{"compound": "orthorhombic rubidium tellurate (Rb₂TeO₄)", "space_group": "Ama2", "method": "DFT (r2SCAN)", "c-axis electron effective mass [m0]": 0.63, "electron effective mass along b [m0]": 0.66, "electron mass parallel to the a-axis [m0]": 0.66}